DFT results

Compound, Space group, Method, Remark, Formation energy [eV/atom]
NiAgTlF4, No. 107, GGA-PBEsol, -, -1.4
Ti7NiSi8, Cm, vdW-DF-cx, doubtful: it includes the strain energy of another functional's geometry, -0.7
ZrGeO4, No. 31, WC, doubtful: it includes the strain energy of another functional's geometry, -2.6
SnPdTh, No. 216, AM05, -, -0.9
Ge7Si, No. 156, GGA-PBEsol, -, 0.0
Cu2AgPt, No. 166, r²SCAN, doubtful: it includes the strain energy of another functional's geometry, 0.0
PtCoFe2B2, No. 28, GGA-PBEsol, -, -0.2
Sn2GePb, No. 156, PET-OMAD-S (machine-learned potential), -, 0.1
Hf2CSi, Pmm2, PET-MAD-S 1.6 (machine-learned potential), -, -0.3
SiGe5P8, Pm, revTPSS, doubtful: it includes the strain energy of another functional's geometry, 0.2
Al5P3As2, No. 119, LAK, doubtful: it includes the strain energy of another functional's geometry, -0.7
Ni2CoRu, No. 12, LAK, doubtful: it includes the strain energy of another functional's geometry, 0.4